Compound & Symmetry & lab value & Theory & Remark & Result \\
\hline
C11b NbSi2 & - & NbSi2 (P6222): formation enthalpy = -32.1 kcal/mol (298 K) & r2SCAN & - & formation energy per atom -0.4 eV atom⁻¹ \\
Mg15TiSi8O32 & #166 & - & r2SCAN0 & the magnetic order is undecided & maximum magnetic moment on an individual atom 1.29 Bohr magnetons; magnetisation μ0M 0.04 T \\